Simulation summary

HSE06 predicts that C on Si's site next to interstitial O in alpha-quartz SiO2 [P3221] (charge -1, spin 1/2, about C1 symmetry, nucleus: O with 2 Si at 1.58 to 1.71 Å, 2.34 Å from the atom with the most spin) (remark: this charge is never the stable one) has a p contribution to the site's PAW-sphere spin magnetisation of 0.032 electrons. HSE06 predicts that a nitrogen substitutional on oxygen adjacent to a nitrogen substitutional on oxygen in monoclinic hafnium oxide [P21/c, #14] (charge +2, spin 1, on the O site with 3 Hf at a mean 2.08 Å and the O site with 3 Hf at a mean 2.08 Å, about C1 symmetry, nucleus: O with 3 Hf at 2.06 to 2.11 Å, 2.66 Å from the atom with the most spin, mean of 2 alike) has a p contribution to the site's PAW-sphere spin magnetisation of 0.019 electrons. HSE06 predicts that a vacant oxygen site in corundum (alumina) (charge -1, spin 1/2, about C1 symmetry, nucleus: O with 4 Al at 1.84 to 1.95 Å, 3.15 Å from the atom with the most spin) (remark: this charge is never the stable one) has a p contribution to the site's PAW-sphere spin magnetisation of 0.009 electrons. HSE06 gives a carbon substitutional on nitrogen adjacent to a germanium substitutional on silicon in β-silicon nitride (charge 0, spin 1/2, on the N site with 3 Si at a mean 1.73 Å, about Cs symmetry, nucleus: N with 3 Si at 1.73 Å, 2.85 Å from the atom with the most spin, mean of 2 alike) a p contribution to the site's PAW-sphere spin magnetisation of 0.010 electrons.